According to r²SCAN+rVV10, Ni3Se4 in R-3m has an electronic density of states near the Fermi level (within about 0.2 eV) of 0.400 states/eV per atom.
According to MACE-MPA-0 (machine-learned potential), V₈CrMn in C2/m has a softest optical mode frequency at q = 0 (negative if unstable) of 154.8 1/cm.
At the PBE0 level, Sc₄As₂Se₃ in C2/m shows a computed band gap of 1.3 eV.
At the HSE level, ordered Rb₀.₅K₀.₅P₃ in P4/nbm shows a computed band gap of 1.9 eV.
At the r²SCAN level, TaCoNi2 in I4/mmm shows a crystallographic density Dx of 12.43 g/cm^3, a mean NN distance of 2.523 angstrom, an a-axis length of 3.568 angstrom, a unit-cell parameter c of 7.497 angstrom and a shortest Ni–X distance (X any atom) of 2.523 angstrom.
At the HSE level, SrTaBr₇ in P2₁/m shows an enthalpy of formation of -1.4 eV per atom.
According to r²SCAN, CdSr₂O₃ in C2/c has an effective mass of electrons of 0.32 mₑ.
According to HSE06+BSE, K₂LiGaF₆ in Fm3̄m has a lowest direct exciton binding energy of 2.210 eV, an excitation energy of the lowest-lying bright excitonic state of 7.189 eV and a n_BSE(589 nm) of 1.515.
According to r²SCAN+SOC, CrTe2 in C2/m (spins up-up-down) (remark: doubtful) has a total energy with respect to the solution started from parallel spins of 54.99 meV per Cr atom.
At the MACE-MPA-0 (machine-learned potential) level, ordered LaCd₀.₅Zn₀.₅PO in P4̄m2 shows a mean atomic volume of 19 Å3/atom.
According to rev-vdW-DF2, SbAs₃Se₆ in P2₁/m (ε = +1.6% along [100], all other strain components zero) has a hole effective mass mh* harmonically averaged over directions of 0.543 mₑ, a strain energy of 0.942 meV per atom and a longitudinal stress in uniaxial tension (+) or compression (−) of 0.803 GPa.
At the HSE level, BeSe2 in C2/m (at 2 GPa) (remark: doubtful) shows an electronic density of states near the Fermi level (within about 0.2 eV) of 0.066 states/eV per atom and a relative enthalpy ΔH vs. the Pnnm polymorph of 98.71 meV per atom.